formula	symmetry	system	functional	remark	calculated energy gap between occupied and unoccupied states [eV]
orthorhombic ordered GaP0.75As0.25	Amm2	point defect Va_P^0 (site 2 of 2), simulation box of 32 atoms	PBE	doubtful: the moment doesn't fit the electron count, so bands are partly filled on this k-mesh	0.000